Computed values

Calculations on neutral oxygen at an interstitial site in AgLa₂Si₃ (P6̄m2) (24-atom cell, from the pure elements) with DFT (LDA) yield an E_f of -4.2 eV.
With MS-PBEl, we obtain for a neutral palladium monovacancy in GaPdO₂ (P6₃/mmc) (32-atom cell, from the pure elements) (remark: doubtful: it includes the strain energy of another functional's geometry) an E_f of 1.4 eV.